Simulation summary

- HfTi₄Cr₂N₇ (R3m, rhombohedral): DFT (PBEsol) electronic density of states near the Fermi level (within about 0.4 eV) 0.468 states/eV per atom, spin polarisation near the Fermi level 13.67 %, largest atomic spin magnetic moment 2.412 Bohr magnetons
- Ru₂Pd₅Ge₂Si₂ (P3m1, trigonal): DFT (PBEsol) electronic density of states near the Fermi level (within about 0.4 eV) 0.495 states/eV per atom
- Ag₆Cu₆Sn₃Sb (Pmm2, orthorhombic), -4.5% biaxial strain in the (001) plane, other dimensions held: DFT (PBEsol) (remark: doubtful) electronic density of states near the Fermi level (within about 0.4 eV) 0.238 states/eV per atom, strain energy per atom 58.68 meV/atom
- Mn₂AuZn (P4/mmm, tetragonal): r2SCAN meta-GGA electronic density of states near the Fermi level (within about 0.4 eV) 0.438 states/eV per atom, largest atomic spin magnetic moment 3.922 Bohr magnetons
- LaYRu₆Sn₄ (P6/mmm, hexagonal): r2SCAN meta-GGA electronic density of states near the Fermi level (within about 0.4 eV) 0.848 states/eV per atom, spin polarisation near the Fermi level -25.37 %, largest atomic spin magnetic moment 0.616 Bohr magnetons
- MoRuPt4Si6 (Pm): DFT (PBEsol) electronic density of states near the Fermi level (within about 0.4 eV) 0.287 states/eV per atom
- TaVN₂ (P-6, hexagonal), -0.75% uniaxial strain along [1-100]: DFT (PBEsol) (remark: doubtful) electronic density of states near the Fermi level (within about 0.4 eV) 0.310 states/eV per atom
- daubréelite (FeCr₂S₄), at 2.5 GPa: DFT (PBEsol) (remark: doubtful: the average over energy may be far from the value at the Fermi level itself, and can even change the other way) electronic density of states near the Fermi level (within about 0.4 eV) 0.506 states/eV per atom, spin polarisation near the Fermi level 83.11 %
- NbSi₅C₆ (P3m1, trigonal): DFT (PBE) electronic density of states near the Fermi level (within about 0.4 eV) 0.196 states/eV per atom
- Sn₄S₃Se₅ (P3m1, trigonal): DFT-LDA electronic density of states near the Fermi level (within about 0.4 eV) 0.400 states/eV per atom
- Mn₃PtN (R-3m, rhombohedral), at 8 GPa: DFT (PBEsol) electronic density of states near the Fermi level (within about 0.4 eV) 1.185 states/eV per atom, largest atomic spin magnetic moment 1.398 Bohr magnetons
- Hf₄Zr₂NbN₇ (C2/m, monoclinic): DFT (PBE) electronic density of states near the Fermi level (within about 0.4 eV) 0.330 states/eV per atom
- ZrWN₂ (P-6, hexagonal), -3% biaxial strain in the (0001) plane, other dimensions held: DFT (PBE) electronic density of states near the Fermi level (within about 0.4 eV) 0.152 states/eV per atom, strain energy per atom 47.51 meV/atom, mean in-plane stress σ_∥ (positive = tensile) -22.40 GPa
- AlB₇Sb₈ (P-6m2, hexagonal): rev-vdW-DF2 electronic density of states near the Fermi level (within about 0.4 eV) 0.302 states/eV per atom
- ZrTiTa₄Si₁₂ (P2, monoclinic), on the lattice of ZrTiV4Si12: RPBE electronic density of states near the Fermi level (within about 0.4 eV) 0.234 states/eV per atom
- Ca₃Cu₂FeO₆ (P4/mmm, tetragonal), +1.5% biaxial strain in the (001) plane, other dimensions held: DFT (PBEsol) electronic density of states near the Fermi level (within about 0.4 eV) 0.310 states/eV per atom, spin polarisation near the Fermi level -44.60 %, largest atomic spin magnetic moment 2.922 Bohr magnetons, strain energy per atom 6.482 meV/atom, mean in-plane stress σ_∥ (positive = tensile) 6.124 GPa
- HfNb₃O₈ (Immm, orthorhombic), +3.6% biaxial strain in the (010) plane: LAK electronic density of states near the Fermi level (within about 0.4 eV) 0.370 states/eV per atom
- Ta₂NbN₃ (P3, trigonal), -2.4% uniaxial strain along [11-20], other dimensions held: DFT (PBEsol) (remark: doubtful: the average over energy may be far from the value at the Fermi level itself, and can even change the other way) electronic density of states near the Fermi level (within about 0.4 eV) 0.121 states/eV per atom
- W₂MoVS₈ (Pmm2, orthorhombic): PBE+D3(BJ) electronic density of states near the Fermi level (within about 0.4 eV) 0.243 states/eV per atom
- HfW₃Ge₂Si₆ (Cm, monoclinic): DFT (PBE) electronic density of states near the Fermi level (within about 0.4 eV) 0.249 states/eV per atom
- FeZn₁₃ (C2/m, monoclinic), +0.5% biaxial strain in the (001) plane: r²SCAN+rVV10 electronic density of states near the Fermi level (within about 0.4 eV) 0.285 states/eV per atom
- ZrTiSn₂S₈ (P2/m, monoclinic), -0.8% biaxial strain in the (001) plane: DFT-LDA electronic density of states near the Fermi level (within about 0.4 eV) 0.192 states/eV per atom
- CoNi₃Si₈ (Pmmm, orthorhombic): DFT (PBE) (remark: doubtful) electronic density of states near the Fermi level (within about 0.4 eV) 0.211 states/eV per atom
- Nb₄CN₃ (C2/m, monoclinic), P-3m1 order: DFT (PBEsol) electronic density of states near the Fermi level (within about 0.4 eV) 0.310 states/eV per atom